Simulation summary

BaFeF4 (Cmc21), (010) surface, ending in F over F and Ba
functional: r2SCAN+U
surface energy per unit area: 0.38 J m-2

CaV2O4 (Fddd), (001) surface, ending in half a plane of Ca over 2 O
functional: r2SCAN+U
shift of the outer Ca atoms toward the vacuum, relative to the slab midplane: -1.28 Å

Ra2SrSe3 (P-3m1), Br on Se's site, site 1b at 0 0 0.5
functional: HSE06
(+1/0) charge transition level above the VBM: 2.92 eV
(+1/0) charge transition level below the CBM: 0.04 eV

hexagonal Ga2S3 (P61), Ga on S's site, site 6a at 0.0 0.35 0.87, in the growth that favours it most
functional: r2SCAN with HSE06 band edges
remark: further charges may be stable
defect formation enthalpy with the Fermi energy at midgap: 2.58 eV